DFT results

slab of Si(100)-(2×1) with one NH2 and one H bonded to every dimer, NH2 lining one side of the row and H the other, etch step (*Si)2(*SiH)Si(NH2) + HF(g) → (*Si)2(*SiH)SiF + NH3(g) (HF replacing NH2), 1.18 nm² cell by HSE06-D3(BJ)//r²SCAN+rVV10 with a ωB97M-V cluster correction (remark: not checked against measurements) -> reactant adsorption energy (negative if bound) -0.69 eV, energy of reaction for infinitely separated reactants and products -0.81 eV, adsorbed product complex energy with respect to the isolated reactants -1.15 eV, energy required to desorb the volatile reaction product 0.34 eV
OH-functionalized amorphous SiO2 at 4.1 OH/nm², etch step (*O)2SiF2 + HCOOH(g) → (*O)SiF2(OCHO) + *OH (HCOOH breaking the Si-O back bond; once the site has reacted with 1 HF), at the Si that starts bonded to F at 1.57, F at 1.58, O at 1.60 and O at 1.61 Å, whose 1.61 Å bond breaks, 1.45 nm² cell by RPBE//r²SCAN+rVV10 (remark: not checked against measurements; one patch of a glass that a learned potential made; one site of one small amorphous model; the surface is metastable, as it has a lower form) -> reactant adsorption energy (negative if bound) -0.21 eV, reaction energy ΔEr (product relative to isolated reactants) 0.53 eV, product energy relative to the separated reactants at the best site found 0.20 eV